First-principles data

a free-standing (001) film of 6 cation layers cut from polar orthorhombic (Pca21) Hf0.5Zr0.5O2, polar axis c, Hf and Zr in alternate planes, 1×2 cell, with 2 × (OH⁻ added on the positive face and H⁺ added on the negative face), doped with 2 Ga for Hf and 1 O vacancy per 53 Å² cell, dopants in the middle layers / LDA on r2SCAN+rVV10 geometries (remark: not checked against measurements; the doped film is only metastable; includes a lasting rearrangement of the host; includes a rearrangement of a face) / solution energy (taking up β-Ga2O3 and giving off monoclinic HfO2): 0.742 eV per Ga